Q: What does HSE06 give for Hf3Au3Zn3Al2Ga (P-1)?
A: The D(E) averaged from about 0.4 eV below to about 0.4 eV above E_F is 0.368 states/eV per atom.

Q: What does r²SCAN give for Ag3Zn8 (C2/m)?
A: The D(E) averaged from about 0.4 eV below to about 0.4 eV above E_F is 0.230 states/eV per atom.

Q: What does HSE06 give for PtSbS (P213) (at 6 GPa)?
A: The D(E) averaged from about 0.4 eV below to about 0.4 eV above E_F is 0.323 states/eV per atom.

Q: What does r²SCAN give for MgFeO2 (P4/mmm)?
A: The D(E) averaged from about 0.4 eV below to about 0.4 eV above E_F is 0.513 states/eV per atom, the spin polarization near E_F is -99.98 % and the maximum site-projected spin moment is 3.660 μ_B.

Task: estimate the optB88-vdW result for Y5ScNi2Zn4 (C2/m) (+1% biaxial strain in the (001) plane).
Answer: D(E) averaged from about 0.4 eV below to about 0.4 eV above E_F 0.739 states/eV per atom

Q: What does PBEsol give for Hf4NiGa (P4/mcc)?
A: The D(E) averaged from about 0.4 eV below to about 0.4 eV above E_F is 1.126 states/eV per atom.

Q: What does LDA give for TaNi2Mo8 (C2/m)?
A: The D(E) averaged from about 0.4 eV below to about 0.4 eV above E_F is 0.994 states/eV per atom.

Q: What does PBEsol+SOC give for Fe2Ru9Cu (P4/mmm)?
A: The D(E) averaged from about 0.4 eV below to about 0.4 eV above E_F is 1.165 states/eV per atom, the maximum site-projected spin moment is 0.965 μ_B and the maximum absolute local orbital moment is 0.036 μ_B.

Q: What does rev-vdW-DF2 give for TiSn3S7Te (P3m1) (+2.4% uniaxial strain along [11-20], other dimensions held) (remark: doubtful: the average over energy may be far from the value at the Fermi level itself, and can even change the other way)?
A: The D(E) averaged from about 0.4 eV below to about 0.4 eV above E_F is 0.350 states/eV per atom.

Q: What does BEEF-vdW give for Ni5AgIn9 (P31m)?
A: The D(E) averaged from about 0.4 eV below to about 0.4 eV above E_F is 0.309 states/eV per atom.

Q: What does HSE06 give for In5GaTe8 (I-4)?
A: The D(E) averaged from about 0.4 eV below to about 0.4 eV above E_F is 0.254 states/eV per atom.

Q: What does HISS give for SrCaPt6In4 (P6/mmm) (remark: doubtful)?
A: The D(E) averaged from about 0.4 eV below to about 0.4 eV above E_F is 0.181 states/eV per atom.

Task: estimate the PBEsol+SOC result for Mn5B6 (Cmmm) (no spin).
Answer: D(E) averaged from about 0.4 eV below to about 0.4 eV above E_F 1.066 states/eV per atom

Q: What does N12 give for LaAg2AlPb (I4mm) (I4mm order with 50% unlike pairs)?
A: The D(E) averaged from about 0.4 eV below to about 0.4 eV above E_F is 0.501 states/eV per atom.

Q: What does PBEsol give for Bi5GeS5 (C2/m)?
A: The D(E) averaged from about 0.4 eV below to about 0.4 eV above E_F is 0.363 states/eV per atom.

Q: What does r²SCAN+D3(BJ) give for TiVSn2S8 (P2/m) (-1% biaxial strain in the (001) plane)?
A: The D(E) averaged from about 0.4 eV below to about 0.4 eV above E_F is 0.275 states/eV per atom, the spin polarization near E_F is 57.82 %, the maximum site-projected spin moment is 1.125 μ_B, the strain-induced change in total energy is 1.477 meV/atom and the average of the two in-plane principal stresses (tension taken as positive) is -0.990 GPa.

Task: estimate the PBEsol result for TaMoFe4 (P-3m1) (+2.4% biaxial strain in the (0001) plane) (remark: doubtful).
Answer: D(E) averaged from about 0.4 eV below to about 0.4 eV above E_F 1.282 states/eV per atom, spin polarization near E_F -5.22 %, maximum site-projected spin moment 1.341 μ_B, strain-induced change in total energy 16.72 meV/atom and average of the two in-plane principal stresses (tension taken as positive) 9.237 GPa

Task: estimate the mBEEF result for PdAgB2F8 (P-3m1).
Answer: D(E) averaged from about 0.4 eV below to about 0.4 eV above E_F 0.487 states/eV per atom

Task: estimate the LAK result for GaBAl3O8 (Cm) (remark: doubtful: the average over energy may be far from the value at the Fermi level itself, and can even change the other way).
Answer: D(E) averaged from about 0.4 eV below to about 0.4 eV above E_F 0.398 states/eV per atom

Q: What does vdW-DF3-opt1 give for CoPdCu4Zn6 (I4/mmm)?
A: The D(E) averaged from about 0.4 eV below to about 0.4 eV above E_F is 0.369 states/eV per atom.

Q: What does vdW-DF3-opt1 give for Ti2WCo6Ni3 (R3m)?
A: The D(E) averaged from about 0.4 eV below to about 0.4 eV above E_F is 0.999 states/eV per atom.

Task: estimate the GFN1-xTB (tight binding) result for Mo2VPtSe8 (P2/m) (at 2 GPa) (remark: doubtful: it relaxed to a cell whose proportions differ from the given one's by over 8%).
Answer: D(E) averaged from about 0.4 eV below to about 0.4 eV above E_F 1.181 states/eV per atom

Task: estimate the r²SCAN result for Ti2PtAl3 (P63/mmc) (+1% biaxial strain in the (0001) plane).
Answer: D(E) averaged from about 0.4 eV below to about 0.4 eV above E_F 0.476 states/eV per atom, spin polarization near E_F -15.43 % and maximum site-projected spin moment 1.043 μ_B

Task: estimate the r²SCAN result for Zr2MnCu (Immm) (-3% biaxial strain in the (001) plane).
Answer: D(E) averaged from about 0.4 eV below to about 0.4 eV above E_F 0.757 states/eV per atom, strain-induced change in total energy 19.18 meV/atom and average of the two in-plane principal stresses (tension taken as positive) -5.967 GPa